{"compound": "Hg₂MoO₄·H₂O", "space_group": "P1̄", "method": "r2SCAN+D4", "computed band gap [eV]": 2.7}
{"compound": "H3 La1 O3", "space_group": "C2/m", "method": "HSE06", "computed band gap [eV]": 5.1}